Calculated properties

Q: What does MACE-MPA-0 (machine-learned potential) give for Nb2TiVO8 (Cm) (+1.5% uniaxial strain along [010])?
A: The atomic volume is 13.5 Å³ per atom.